Calculated properties

* diamond cubic Si [No. 227], substitutional In (In_Si), charge 0, spin 1/2, about Cs symmetry, nucleus: Si with 4 Si at 2.35 to 2.36 Å, 3.72 Å from the atom with the most spin: HSE (remark: the cell is far too small for this state; the isotropic part lacks core polarization) principal ²⁹Si hyperfine value (smallest in size) -0.79 MHz, principal ²⁹Si hyperfine value (middle in size) -1.00 MHz, principal ²⁹Si hyperfine value (largest in size) -13.4 MHz